Q: What does LDA give for a sheet of Mn2FeO6 [No. 64] (number of layers: 1) (remark: not the ground state)?
A: The magnetization M is 0.89 μB per atom.